| Compound | System | Theory | Remark | Result |
|---|---|---|---|---|
| bond cleavage in N2H4* yielding NH2NH* and H* on the (211) facet of Ir after preadsorption of 1.6 C5H4Et per nm² | simulation cell of 1.82 nm² in the surface plane | optB88-vdW//rev-vdW-DF2 | the same calculation in rev-vdW-DF2 missed its lab check on clean surfaces' barriers | activation barrier from the adsorbed reactant 0.61 eV; reverse activation barrier from the separately adsorbed products 1.30 eV |
| ScF3(100) (6-fold coordinated site) | reaction Sc* + 3 F* + 3 HCOOH(g) → Sc vacancy + Sc(HCOO)3(g) + 3 HF(g) at a top Sc atom (originally bonded to 6 F), lateral cell area of 1.62 nm² | HSE06-D3(BJ)//r2SCAN+rVV10 | r2SCAN+rVV10 missed its lab check on which materials etch; includes a rearrangement of the surface; the vacancy's form may be peculiar to r2SCAN+rVV10 | overall reaction energy per atom removed 4.71 eV |